Simulation summary

compound & system & theory & remark & result \\
\hline
second intermediate in the aqueous cleavage of the Si-N bond of Si(OPO(OH)2)(OH)2-NHSiH3 (a cluster model of nitride in phosphoric acid) by two HF & 3 further explicit waters, etchant at 1 mol/L, its parts already together, associative path; at this point: adduct & ωB97M-V/SMD//B3LYP-D4 & - & Si-N Wiberg bond order (bond to the leaving group) 0.44; intrinsic atomic orbital charge on the central Si 1.91 e; intrinsic atomic orbital charge on the leaving N -0.94 e; Si-F Wiberg bond order (new bond) 0.51 \\
Yb-for-Ga substitution at the (21-30) 180° domain wall of wurtzite-structure GaN & an IDB* with a kink every 2½ cells, whose step moves those kinks, charge 0, one defect per 87 Å² of wall & r2SCAN+rVV10 & not checked against measurements & barrier for the wall to step through the defect (easier direction) 0.865 eV; barrier for the wall to step through the defect (harder direction) 0.877 eV; highest overall climb for the wall to pass the defect (easier direction) 1.259 eV; highest overall climb for the wall to pass the defect (harder direction) 1.332 eV; barrier for the same area of wall without the defect 1.138 eV \\
near-interface V_N, Si3N4 on the polar faces of GaN & 2.2 Å into the amorphous Si3N4 from interface 2, the N face, (000-1), of GaN against Si3N4, at a site bonded to 3 Si, Fermi level at the VBM of GaN, against N2 molecules & HISS & one site in one model; its rebonding leaves an atom further out short of a bond; not converged with the cell's size; not checked against measurements & formation energy (charge +2) -3.04 eV \\
the reaction SiH3N(CH3)2* → N(CH3)2* + SiH3* on Si-terminated TaSi2(10-12) precovered with 15.7 F per nm² & 1.53 nm² cell & rev-vdW-DF2 & this method missed its lab check on clean surfaces' barriers; the surface itself rearranges; the layer rearranges into a lower form than its reference; it may split as it lands; the layer has a lower arrangement that the search missed; the barrier may be too high, as the path starts above the reactants' lowest state; counts from the reactant's rearranged layer; the top may be too high, as its layer is in a higher form than the reactant's; the search may have missed a lower arrangement of the layer; may include a further rebuilding of the surface; only an estimate, as no saddle converged & activation barrier from the adsorbed reactant 2.02 eV \\